{"formula": "AlCuPt2", "sg": "P4/mmm, #123", "case": "Sn dopant on an Al site, sublattice concentration 1/8", "xc": "DFT-PBEsol", "density of states N(E) averaged over approximately EF ± 0.4 eV [states/eV per atom]": 0.216}